{"compound": "In4AsP3", "space_group": "I-42m", "method": "r2SCAN+rVV10", "bulk modulus [GPa]": 68}
{"compound": "CaAgZn", "space_group": "C2/m", "method": "r2SCAN meta-GGA", "bulk modulus [GPa]": 53}
{"compound": "Ga4Se3S2", "space_group": "C2/m", "method": "r2SCAN+rVV10", "bulk modulus [GPa]": 59}
{"compound": "Co2MnAl", "space_group": "Fm-3m", "method": "r2SCAN meta-GGA", "bulk modulus [GPa]": 198}
{"compound": "Ti6Ge5", "space_group": "Ibam", "method": "r2SCAN meta-GGA", "bulk modulus [GPa]": 139}
{"compound": "Rb2Cr2O7", "space_group": "C2/c", "method": "r2SCAN meta-GGA", "bulk modulus [GPa]": 20}
{"compound": "MgPd", "space_group": "P4/mmm", "method": "r2SCAN meta-GGA", "bulk modulus [GPa]": 105}
{"compound": "Sr3Ag2", "space_group": "R-3", "method": "r2SCAN meta-GGA", "bulk modulus [GPa]": 23}
{"compound": "Mg2Ga2Te5", "space_group": "P-3m1", "method": "r2SCAN+rVV10", "bulk modulus [GPa]": 32}
{"compound": "Tb2V2O7", "space_group": "Fd-3m", "method": "r2SCAN meta-GGA", "bulk modulus [GPa]": 214}
{"compound": "Sc11Rh4In9", "space_group": "Cmmm", "method": "r2SCAN+rVV10", "bulk modulus [GPa]": 90}
{"compound": "NaAlF4", "space_group": "Cmcm", "method": "r2SCAN meta-GGA", "bulk modulus [GPa]": 74}